r2SCAN meta-GGA gives ZnP2N4 (R-3) a specific isochoric heat capacity c_v at T = 298 K of 0.544 J g⁻¹ K⁻¹.

r2SCAN+rVV10 predicts that CaSn5Te6 (C2/m) has a specific isochoric heat capacity c_v at T = 298 K of 0.210 J g⁻¹ K⁻¹.